Calculated properties

At the a mean-field microkinetic model on optB88-vdW//rev-vdW-DF2 (worse than guessing on published processes) level, thermal ALD of Ni2Si on Ni-terminated δ-Ni2Si(100) (axes b < a < c) from Ni(Me-amd)2, then SiH3N(CH3)2 (doses: 10 Pa for 2 s then 100 Pa for 10 s, with 5 s purges, Me-amd: N,N'-dimethylacetamidinate) (remark: this model missed its lab check; growth from the precursor alone may be false; the precursor already loosens a ligand as it lands; the model has no sink for the precursor's carbon, so any that stays limits growth; saturation is unsure, as dense layers rebuild the surface; unlimited, CVD-like growth from an endless supply of gas, off the film's composition, with solid C favoured) shows a net Ni growth per cycle (100 °C) of 430 atoms/nm², a net Si growth per cycle (100 °C) of 860 atoms/nm², a net Ni growth per cycle (200 °C) of 76000 atoms/nm², a net Si growth per cycle (200 °C) of 150000 atoms/nm², a net Ni growth per cycle (300 °C) of 140000 atoms/nm² and a net Si growth per cycle (300 °C) of 280000 atoms/nm². At the a mean-field microkinetic model on r2SCAN+rVV10//rev-vdW-DF2 (worse than guessing on published processes) level, thermal ALD of NiSi on Ni/Si-terminated NiSi(111) from NiCp2, then SiH2Cl2 (doses: 10 Pa for 2 s then 100 Pa for 10 s, with 5 s purges) (remark: this model missed its lab check; the model has no sink for the precursor's carbon, so any that stays limits growth; some by-products' volatility is assumed; no growth of NiSi, with solid C favoured; that may be false, as this functional puts deposition too far uphill) shows a net Ni growth per cycle (300 °C) of 0.00 atoms/nm² and a net Si growth per cycle (300 °C) of 0.00 atoms/nm². At the a mean-field microkinetic model on RPBE//rev-vdW-DF2 (worse than guessing on published processes) level, thermal ALD of NiSi2 on Si-terminated NiSi2(111) from NiCp(NO), then Si3H8 (doses: 10 Pa for 2 s then 100 Pa for 10 s, with 5 s purges) (remark: this model missed its lab check; growth from the precursor alone may be false; the model has no sink for the precursor's carbon, so any that stays limits growth; saturation is unsure, as dense layers rebuild the surface; no growth of NiSi2, with solid Si3N4 favoured; that may be false, as this functional puts deposition too far uphill) shows a net Ni growth per cycle (200 °C) of 0.00 atoms/nm², a net Si growth per cycle (200 °C) of 0.00 atoms/nm², a net Ni growth per cycle (300 °C) of 0.00 atoms/nm² and a net Si growth per cycle (300 °C) of 0.00 atoms/nm².